Computed values

Formula	Space group	Case	Functional	Result
cubic BaPdGe(001)	P2$_{1}$3	6.7 Å thick layer	PBEsol	E$_{surf}$ 0.93 J m-2
rhombohedral Sc$_{6}$MnZnN$_{2}$	R32	-	r²SCAN	magnetic moment per atom 0.44 μ_B/atom
La3B2N4	Immm	-	r²SCAN	ΔH$_{f}$ -1.52 eV per atom
hexagonal Mg$_{15}$Mn	P$\bar{6}$m2	substitutional gold on the magnesium site (site 2 of 5), on 1 of 30 sublattice sites	PBEsol+DMFT	maximum dynamically screened moment of a d shell in the paramagnetic state 3.210 Bohr magnetons; largest instantaneous d-shell moment m$_{inst}$ 3.333 Bohr magnetons